| Crystal | Space group | Functional | Result |
|---|---|---|---|
| Y7CoSe5 | Cmc21 | r²SCAN | states at the Fermi level per eV per atom of its element (Y 4d) 0.59; states at the Fermi level per eV per atom of its element (Co 3d) 0.22; states at the Fermi level per eV per atom of its element (Se 4p) 0.065 |
| tetragonal La2CoInGa | P4/mmm | r²SCAN | states at the Fermi level per eV per atom of its element (La 5d) 0.50; states at the Fermi level per eV per atom of its element (La 4f) 0.066; states at the Fermi level per eV per atom of its element (Co 3d) 0.31; states at the Fermi level per eV per atom of its element (In 5s) 0.034; states at the Fermi level per eV per atom of its element (In 5p) 0.72; states at the Fermi level per eV per atom of its element (Ga 4s) 0.037 |
| tetragonal MgCoRh2C | P4/mmm | r²SCAN | states at the Fermi level per eV per atom of its element (Co 3d) 0.73; states at the Fermi level per eV per atom of its element (Rh 4d) 0.45; states at the Fermi level per eV per atom of its element (C 2p) 0.061 |
| hexagonal CaAgSb | P-62m | r²SCAN | states at the Fermi level per eV per atom of its element (Ca 3d) 0.002; states at the Fermi level per eV per atom of its element (Ag 4d) 0.001; states at the Fermi level per eV per atom of its element (Sb 5s) 0.00; states at the Fermi level per eV per atom of its element (Sb 5p) 0.005 |
| Sc2Rh5AgB2 | P4/mbm | r²SCAN | states at the Fermi level per eV per atom of its element (Sc 3d) 0.37; states at the Fermi level per eV per atom of its element (Rh 4d) 0.53; states at the Fermi level per eV per atom of its element (Ag 4d) 0.13; states at the Fermi level per eV per atom of its element (B 2p) 0.24 |
| monoclinic Y6Cu2N | P21/c | r²SCAN | states at the Fermi level per eV per atom of its element (Y 4d) 1.00; states at the Fermi level per eV per atom of its element (Cu 3d) 0.091; states at the Fermi level per eV per atom of its element (N 2p) 0.076 |
| rhombohedral Mg4Pd2Ag | R-3m | r²SCAN | states at the Fermi level per eV per atom of its element (Pd 4d) 0.11; states at the Fermi level per eV per atom of its element (Ag 4d) 0.028 |
| La2Cu2Au3 | Cmcm | r²SCAN | states at the Fermi level per eV per atom of its element (La 5d) 1.05; states at the Fermi level per eV per atom of its element (La 4f) 0.13; states at the Fermi level per eV per atom of its element (Cu 3d) 0.077; states at the Fermi level per eV per atom of its element (Au 5d) 0.064 |